DFT results

At the RPBE on rescaled PBEsol geometries level, the (557) facet of Ag (metallic silver) (space group Fm-3m) (off-cut from (111), not reconstructed) (remark: not checked against measurements) shows a surface energy of 0.6 J/m2. Experiment gives Ag (Fm-3m) a mean surface energy of 1.14 J/m².

According to one-shot HSE06 on r²SCAN+rVV10 orbitals and geometries, an unsupported (110) nanosheet comprising 8 cationic layers of orthorhombic Pca21-Hf0.5Zr0.5O2 (c-axis polarization, plane-by-plane Hf/Zr alternation, top and bottom each with 3 × (2 F in place of one O) per 37 Å² cell) (remark: not checked against measurements; it may have no barrier to the lower form; only metastable) has a surface energy (mean of both faces, relative to the crystal and free HF and H2O at 0 K) of -0.9 J/m2, an energy relative to the bulk monoclinic (P21/c) phase and free HF and H2O at 0 K of -203.8 meV per cation, an energy change from the bare film (per O replaced by 2 F, taking up HF and giving off H2O, negative if favorable) of -1.941 eV and a change in ionisation energy from the bare film (from the bulk band edge, mean of both faces) of 3.67 eV.

According to LDA on r²SCAN+rVV10 geometries, a free-standing (100) film of 6 cation layers cut from antipolar orthorhombic (Pbca) HfO2 (indexed on a 10.0 × 5.2 × 5.0 Å cell, with 1 × (O added as a peroxide) on each face per 26 Å² cell) (remark: not checked against measurements) has a surface energy (mean of both faces, relative to the crystal and free O2 at 0 K) of 2.1 J/m2, an energy relative to the bulk monoclinic (P21/c) phase and free O2 at 0 K of 615.5 meV per cation, an energy of the crystal that it was cut from relative to the bulk monoclinic (P21/c) phase of 28.9 meV per cation, an energy change from the bare film (per O added as a peroxide, taking up O2, negative if favorable) of -0.039 eV and a magnitude of the difference between its faces' vacuum levels of 0.00 eV.

According to RPBE//rev-vdW-DF2, the (10-11) facet of VSi2 (vanadium disilicide) (space group P6_222) (outer planes as cut: VSi/V/VSi/Si at depths of 0.0/0.6/1.1/1.7 Å) (remark: not checked against measurements) has a surface energy (at mid-range chemical potentials) of 2.4 J/m2.

At the one-shot HSE06 on r²SCAN+rVV10 orbitals and geometries level, an unsupported (010) nanosheet comprising 6 cationic layers of m-ZrO2 (P21/c) (with 4 adsorbed H2O per face in a 27 Å² surface unit cell) (remark: the same calculation in r2SCAN+rVV10 missed its lab check) shows a surface energy (mean of both faces, relative to the crystal and free H2O at 0 K) of -0.7 J/m2 and an energy change from the bare film (per H2O taken up, negative if favorable) of -0.838 eV.

At the LDA on r²SCAN+rVV10 geometries level, a free-standing wurtzite (P6_3mc) ZnO(11-20) slab with 10 cation layers (εxx = εyy = -2%, clean slab) (remark: not checked against measurements) shows a surface energy (mean of both faces, relative to the equally strained crystal) of 1.3 J/m2, an energy relative to the bulk wurtzite (P63mc) phase without strain of 227.6 meV per cation, an energy of the equally strained crystal that it was cut from relative to the bulk wurtzite (P63mc) phase without strain of 1.3 meV per cation and a magnitude of the difference between its faces' vacuum levels of 0.01 eV.

At the r²SCAN on r²SCAN+rVV10 geometries level, a free-standing brookite TiO2(100) slab with 6 cation layers (hkl in the 9.2 × 5.4 × 5.1 Å cell setting, O → 2 Cl substitution at a coverage of 1 per 28 Å² on each surface) (remark: not checked against measurements) shows a surface energy (mean of both faces, relative to the crystal and free HCl and H2O at 0 K) of 0.8 J/m2, an energy change from the bare film (per O replaced by 2 Cl, taking up HCl and giving off H2O, negative if favorable) of -0.629 eV and a magnitude of the difference between its faces' vacuum levels of 0.00 eV.

According to RPBE//rev-vdW-DF2, the (10-11) facet of Al5W (space group P6_322) (outer planes as cut: Al/Al/Al/W at depths of 0.0/0.3/0.7/1.0 Å) (remark: not checked against measurements; the surface reconstructs far from this termination) has a surface energy (at mid-range chemical potentials) of 1.5 J/m2.

At the RPBE on rescaled PBEsol geometries level, the (557) facet of Ir (iridium) (space group Fm-3m) (off-cut from (111), not reconstructed) (remark: not checked against measurements) shows a surface energy of 2.3 J/m2.

According to one-shot HSE06 on r²SCAN+rVV10 orbitals and geometries, a free-standing fluorite-type CeO2 (Fm-3m) nanosheet with (110) faces and 7 cation layers (adsorbate-free) (remark: not checked against measurements) has a surface energy (mean of both faces) of 1.2 J/m2 and an energy relative to the bulk cubic (fluorite, Fm-3m) phase of 433.6 meV per cation.

At the RPBE//rev-vdW-DF2 level, the (10-10) facet of Ti5Si3 (pentatitanium trisilicide) (space group P6_3/mcm) (outer planes as cut: Ti2/Ti2Si2/Ti2/Ti2 at depths of 0.0/1.6/3.2/3.8 Å) (remark: not checked against measurements) shows a surface energy (at mid-range chemical potentials) of 2.5 J/m2.

At the rev-vdW-DF2 level, the (110) facet of MoSi2 (moly disilicide) (space group I4/mmm) (axes: 3.2 × 3.2 × 7.9 Å) (remark: not checked against measurements) shows a surface energy of 2.4 J/m2.

According to r²SCAN+rVV10//rev-vdW-DF2, the (213) facet of Pt2Si (diplatinum silicide) (space group I4/mmm) (outer planes as cut: Pt/Pt/Si/Pt at depths of 0.0/0.7/1.0/1.3 Å, axes: 4.0 × 4.0 × 6.0 Å) (remark: not checked against measurements) has a surface energy (at mid-range chemical potentials) of 2.3 J/m2.

At the one-shot HSE06 on r²SCAN+rVV10 orbitals and geometries level, a (210) slab in vacuum with 19 cation layers cleaved from bulk rock-salt MgO (space group Fm-3m) (adsorbate-free) (remark: not checked against measurements) shows a surface energy (mean of both faces) of 1.7 J/m2 and an energy relative to the bulk rock salt (Fm-3m) phase of 223.9 meV per cation.

According to r²SCAN on r²SCAN+rVV10 geometries, a freestanding (11-20)-oriented α-Al2O3 (corundum structure, R-3c) film 6 cation layers thick (planes indexed in a 4.8 Å × 4.8 Å × 13.0 Å cell, peroxide-type O adatom coverage of 1 per 36 Å² cell on each face) (remark: not checked against measurements) has a surface energy (mean of both faces, relative to the crystal and free O2 at 0 K) of 2.4 J/m2, an energy relative to the bulk α (corundum, R-3c) phase and free O2 at 0 K of 445.9 meV per cation, an energy change from the bare film (per O added as a peroxide, taking up O2, negative if favorable) of 0.271 eV and a magnitude of the difference between its faces' vacuum levels of 0.00 eV.

According to LDA on rescaled PBEsol geometries, the (3 2 -3) free surface of WSi2 (tungsten silicide) (C11b structure, unreconstructed, vicinal to (110)) (remark: not checked against measurements) has a surface energy of 2.8 J/m2.